Computed values

RbIn2CrBr6 (P2_1/c) / r2SCAN+U+rVV10 / onset of opposite-spin states below the top of the valence band 0.04 eV / opposite-spin conduction band edge above the CBM 1.42 eV